crystal & symmetry & system & functional & remark & result \\
\hline
SSe₈ & C2 & H interstitial defect (Hᵢ) & r2SCAN+rVV10, against HSE06's band edges & relaxed again to a volume 9% smaller than its try's & donor ionization energy ΔED from the conduction band edge 0.91 eV; acceptor transition level relative to the valence band maximum 0.89 eV; distance of the deepest charge transition level from the closer band edge 0.83 eV; ΔE_form(H_i, q = +1) at the VBM 0.84 eV \\
Ga₂Ge₂O₇ & P2₁/c & H interstitial defect (Hᵢ) & r2SCAN, against HSE06's band edges & - & donor ionization energy ΔED from the conduction band edge 0.12 eV; distance of the deepest charge transition level from the closer band edge 0.12 eV; defect formation energy of the +1 hydrogen interstitial at the valence band edge with respect to gaseous H₂ -2.70 eV \\